Calculations on Ba₃OS₂ (space group P3̄m1, No. 164) with OFR2 yield a me* of 0.46 m₀.
With DFT (PBEsol), we obtain for CdBeSSe (space group Pmn21) a me* of 0.21 m₀.
With HSE06 hybrid DFT, we obtain for InScB₂P₄ (space group I4̄2m, No. 121) a me* of 0.33 m₀.
With r2SCAN+D4, we obtain for LiIn2AsTe2 (space group I-4m2) a me* of 0.11 m₀.
Calculations on ordered Al₂Sb₀.₅P₀.₅Bi (space group I4̄, No. 82) with HSE06 hybrid DFT yield a me* of 0.12 m₀.
With r2SCAN+D3(BJ), we obtain for Ba2SrLu4O9 (space group R3) a me* of 0.46 m₀.
With HLE17, we obtain for Ba₂ZrPdO₆ (space group Fm3̄m, No. 225) (remark: doubtful) a me* of 0.37 m₀.
Calculations on Ga2SSe2 (space group I41md) with r2SCAN+rVV10 (remark: doubtful) yield a me* of 0.24 m₀.
With SCAN+rVV10, we obtain for BiCrO₃ (bismuth chromite) (space group R3̄c, No. 167) (remark: not the ground state) a me* of 0.48 m₀.
Calculations on Na₂YAgI₅Br (space group P1, No. 1) with r2SCAN meta-GGA (remark: doubtful) yield a me* of 1.33 m₀.
With r2SCAN meta-GGA, we obtain for Al₂SnO₅ (space group Cmcm, No. 63) a me* of 0.40 m₀.
Calculations on Sr₃Ga₂O₆ (space group I4/mmm, No. 139) with DFT (PBEsol) yield a me* of 0.34 m₀.
With DFT-LDA, we obtain for CdAlPS (space group R3m, No. 160) a me* of 0.17 m₀.
Calculations on LiHfNO (space group Pmmn, No. 59) with PBEsol+U yield a me* of 0.56 m₀.
Calculations on Hf2TeSe4S2 (space group C2) with r2SCAN+rVV10 (remark: doubtful) yield a me* of 1.08 m₀.
Calculations on RbNa₂AgSO (space group Pmn2₁, No. 31) with DFT-LDA yield a me* of 0.60 m₀.
With HSE06 hybrid DFT, we obtain for Cs2AgF5 (space group P4/mmm) (remark: doubtful) a me* of 2.91 m₀.
Calculations on ordered Zn₀.₅Cd₁.₅OS (space group C2, No. 5) with DFT (PBEsol) yield a me* of 0.07 m₀.
With r2SCAN meta-GGA, we obtain for AgAlSe₂O₈ (space group C2/m, No. 12) a me* of 0.46 m₀.
With DFT (PBEsol), we obtain for SrYAgSe₃ (space group Cmcm, No. 63) a me* of 0.73 m₀.
With DFT-LDA, we obtain for Cs₂Mg₂SnTe₄ (space group C2/m, No. 12) (remark: doubtful) a me* of 0.35 m₀.
Calculations on Al5P4As (space group I-4m2) with r2SCAN meta-GGA (remark: doubtful) yield a me* of 0.34 m₀.
With vdW-DF2, we obtain for ordered PbSnSeTe₀.₅S₀.₅ (space group Cm, No. 8) (remark: doubtful) a me* of 0.19 m₀.
Calculations on InAl7N5As3 (space group Pm) with HSE06 hybrid DFT (remark: doubtful: the gap is so narrow that the bands may be inverted) yield a me* of 0.24 m₀.
Calculations on LiYPdPb (space group F4̄3m, No. 216) with DFT (PBEsol) (remark: doubtful) yield a me* of 0.57 m₀.
With DFT (PBEsol), we obtain for PbGeO₄ (space group Pnc2, No. 30) (remark: doubtful: the gap is so narrow that the bands may be inverted) a me* of 0.10 m₀.
Calculations on NaPtPS₄ (space group I4/mcm, No. 140) with HSE06 hybrid DFT yield a me* of 0.57 m₀.
With r2SCAN meta-GGA, we obtain for ordered CuBS₁.₅Se₀.₅ (space group C2, No. 5) a me* of 0.44 m₀.
Calculations on MgCu₂SiTe₄ (space group I4̄2m, No. 121) with mBJ yield a me* of 0.42 m₀.
Calculations on TiSiO₄ (titanium orthosilicate) (space group Cmmm, No. 65) with DFT-LDA yield a me* of 0.83 m₀.
With DFT (PBEsol), we obtain for CuAl4InO8 (space group R3m) a me* of 0.41 m₀.
With DFT (PBEsol), we obtain for Y₂In₂AlN₅ (space group R3̄m, No. 166) a me* of 0.38 m₀.